## Ga4FeMnO8 (space group F-43m, No. 216)
DFT (PBEsol) results
remark: not the ground state
maximum atom-resolved spin moment: 4.364 μB

## ZrHfSiO6 (space group P3m1, No. 156)
DFT (PBEsol) results
remark: doubtful
direction-averaged hole mass mh (harmonic mean): 1.318 m_0